DFT results

CaF6RhTl (space group Imma) | r²SCAN | Tl 6s orbital occupancy per atom: 1.9 | occupied Tl 6s band center relative to the valence band maximum: -3.94 eV | Tl 6p orbital occupancy per atom: 0.3 | occupied Tl 6p band center relative to the valence band maximum: -4.01 eV | Rh 4d orbital occupancy per atom: 7.0 | occupied Rh 4d band center relative to the valence band maximum: -2.03 eV
Na3NiO8Pd3 (space group C2/m) | r2SCAN+U | density-of-states mass of conduction electrons: 2.0 m_e | conduction band effective density of states N_c at 300 K: 7.2e+19 cm⁻³ | energy separation to the next conduction band of the same spin: 0.03 eV | effective mass of holes: 3.1 m_e | m*_DOS,h: 4.7 m_e | effective density of states in the valence band at 300 K: 2.5e+20 cm⁻³
Hf4PdRh (space group Cmmm) | r²SCAN | imaginary part of the interband dielectric function at 0.5 eV: 49 | imaginary part of the interband dielectric function at 0.75 eV: 42 | imaginary part of the interband dielectric function at 1 eV: 27 | imaginary part of the interband dielectric function at 1.25 eV: 25 | imaginary part of the interband dielectric function at 1.5 eV: 27 | imaginary part of the interband dielectric function at 2 eV: 26
Ag4GaIn3Sr2 (space group P-4m2) | r²SCAN | volume-specific absorption cross-section σ_abs/V of a small sphere in H₂O (400–700 nm): 37 μm²/μm³ | volume-specific absorption cross-section σ_abs/V of a small sphere in H₂O (700–1350 nm): 3.4 μm²/μm³